- LaZn₂As₂(112̄0) slab (P3̄m1, trigonal), t_film = 8.5 Å: HSE06 workfunction 3.30 eV
- face-centered cubic Ag(3 1 1) slab, t_film = 4.9 Å: HISS workfunction 4.11 eV; vs experimental value: Ag (Fm-3m): work function 4.26 eV (flagged relatively uncertain, photoemission)
- TiTa₂NbMo₄(112̄0) slab (R3̄m, rhombohedral), t_film = 11.3 Å: LDA workfunction 4.47 eV
- Mg2IrSi2 (P4/mbm), (100) surface, 12.4 Å film: MS1 workfunction 4.13 eV